Simulation summary

| Crystal | Space group | Case | Method | Remark | Result |
|---|---|---|---|---|---|
| orthorhombic V<sub>5</sub>Mn<sub>6</sub>Al | Immm, #71 | neutral vacancy on the vanadium sublattice (site 1 of 3), 24-atom supercell | LDA | doubtful | density of states within about 0.4 eV of the Fermi energy 0.776 states/eV per atom; spin polarization ratio near the Fermi energy -27.64 %; net μ<sub>spin</sub> per cell 8.892 μB; max. atomic spin moment m<sub>s</sub> 1.877 μB |
| monoclinic Mg<sub>2</sub>ZrAu<sub>2</sub>Ga<sub>2</sub> | C2/m, #12 | - | PBEsol | - | average volume per atom 18.5 Å3/atom |
| In3N2P | P3m1 | Pb substituting for In (site 3 of 6), 1 in 18 | optPBE-vdW | - | density of states within about 0.4 eV of the Fermi energy 0.109 states/eV per atom |
| Ba2LaTaO6 | R-3 | Zr substituting for La, 1 in 4 | DD-RSH-CAM | - | theoretical largest spacing between adjacent energy levels near the Fermi level 5.175 eV; theoretical energy separation between the highest filled and lowest empty states 0.000 eV |
| monoclinic VSbO<sub>5</sub> | C2/c, #15 | Bi at the Sb position, 1 out of 4 | r²SCAN+D3(BJ)-ATM | - | energy of substitution 2.59 eV |
| orthorhombic SbPS<sub>4</sub>(110) slab | C222<sub>1</sub>, #20 | slab thickness = 10.9 Å | PBEsol | doubtful: the cells may differ in a second way, such as a distortion that only some of them made, so their differences needn't come from the stated change | electron affinity (EA) 4.27 eV |
| trigonal AlGeP(11-20) slab | P3m1, #156 | slab thickness = 3.9 Å | HSE06 | - | theoretical band-gap energy 1.63 eV |
| MnCoPt2Ni2 | P2/m | (001) surface, 12.7 Å film | HSE06 | - | work function φ 4.59 eV |
| monoclinic CdHgZn<sub>2</sub>Se<sub>4</sub> | Pm, #6 | - | GAM | - | θ<sub>D</sub> from the mean sound velocity 192.0 K |
| cubic FrCdCl<sub>3</sub> | Pm-3m, #221 | neutral vacancy on the Fr sublattice, 40-atom supercell, referenced to the pure elements | r²SCAN+D3(BJ) | - | defect formation enthalpy ΔH<sub>f</sub> 6.28 eV |
| SrAg2S2 | P-3m1 | Pb substituting for Sr, 1 in 9 | HSE06 | - | energy of substitution 3.65 eV |
| Co4Pt5Zn | P4/mmm | (110) surface, 7.6 Å film | HSE06 | doubtful: it includes the strain energy of another functional's geometry | E<sub>surf</sub> 1.80 J/m² |
| theta-Al2Cu | I4/mcm | Mn substituting for Cu, 25% Mn | HSE06 | - | density of states within about 0.4 eV of the Fermi energy 0.318 states/eV per atom; spin polarization ratio near the Fermi energy -12.15 %; net μ<sub>spin</sub> per cell 3.867 μB; max. atomic spin moment m<sub>s</sub> 3.774 μB |
| trigonal Cs<sub>2</sub>FeF<sub>6</sub>(11-20) slab | P-3m1, #164 | slab thickness = 6.1 Å | r2SCAN | - | theoretical band-gap energy 0.88 eV |
| Sn2GeSi4C3 | Cm | - | PET-MAD-S 1.6 (machine-learned potential) | - | bulk elastic modulus 114 GPa |
| rhombohedral MgYAu<sub>4</sub>Zn<sub>2</sub> | R-3m, #166 | - | r2SCAN | - | formation energy per atom -0.55 eV/atom |
| Mg2Zn2S3Se | P4/mmm | - | r2SCAN | - | bulk elastic modulus 84 GPa |
| monoclinic Sr<sub>4</sub>YPt<sub>4</sub> | C2/m, #12 | - | PET-OMAD-S (machine-learned potential) | doubtful: it relaxed to a cell whose proportions differ from the given one's by over 8% | bulk elastic modulus 52 GPa |
| trigonal YCu<sub>2</sub>As<sub>2</sub>(11-20) slab | P-3m1, #164 | slab thickness = 6.0 Å | PBEsol | - | E<sub>surf</sub> 1.10 J/m² |
| monoclinic IrPdSi<sub>2</sub> | P2<sub>1</sub>/m, #11 | - | HSE06 | doubtful: it includes the strain energy of another functional's geometry | formation energy per atom -0.80 eV/atom |
| orthorhombic ScGe<sub>2</sub>(100) slab | Cmcm, #63 | slab thickness = 3.9 Å | PBEsol | - | density of states within about 0.2 eV of the Fermi energy 0.921 states/eV per atom |
| HfCoNiGa | F-43m | - | HSE06 | doubtful: it includes the strain energy of another functional's geometry | formation energy per atom -0.65 eV/atom |
| tetragonal GaGe<sub>2</sub>Bi(110) slab | I-42d, #122 | slab thickness = 10.6 Å | PBEsol | - | density of states within about 0.2 eV of the Fermi energy 0.212 states/eV per atom |
| trigonal Mo<sub>2</sub>V<sub>2</sub>S<sub>7</sub>Te | P3m1, #156 | neutral vacancy on the S sublattice (site 6 of 7), 36-atom supercell | r²SCAN+D3(BJ) | - | average displacement of first-nearest-neighbor atoms away from the defect site 0.336 Å; maximum change in position of a host atom 1.373 Å |
| CdHgZn3Te5 | Cm | (010) surface, 4.4 Å film | PBEsol+D3(BJ) | doubtful: it includes the strain energy of another functional's geometry | E<sub>surf</sub> 0.51 J/m² |
| ScFe2CP | Cmcm | - | HISS | - | density of states within about 0.4 eV of the Fermi energy 0.282 states/eV per atom |
| rhombohedral Pt<sub>6</sub>Ga<sub>8</sub>Ge(10-11) slab | R-3, #148 | slab thickness = 11.8 Å | PBEsol | - | E<sub>surf</sub> 1.44 J/m² |
| orthorhombic VAu<sub>6</sub>Cu | Pmmm, #47 | neutral vacancy on the Au sublattice (site 2 of 4), 32-atom supercell, referenced to the pure elements | AM05 | doubtful: it includes the strain energy of another functional's geometry | defect formation enthalpy ΔH<sub>f</sub> 1.35 eV |
| cubic Ba<sub>6</sub>Sr<sub>2</sub>Pd | Fm-3m, #225 | - | SevenNet-l3i5 (machine-learned potential) | without LO-TO splitting | maximum zone-center phonon frequency (no LO-TO splitting) 115 cm-1 |
| tetragonal scheelite BiVO<sub>4</sub>(101) slab | I4<sub>1</sub>/a, #88 | slab thickness = 9.3 Å | HISS | doubtful: it includes the strain energy of another functional's geometry | E<sub>surf</sub> 0.23 J/m² |
| Ba3SrPt | R-3m | La substituting for Sr, 1 in 7 | HISS | - | density of states within about 0.4 eV of the Fermi energy 0.669 states/eV per atom |
| rhombohedral Au<sub>5</sub>Sn | R32, #155 | - | r2SCAN | - | density of states within about 0.4 eV of the Fermi energy 0.275 states/eV per atom |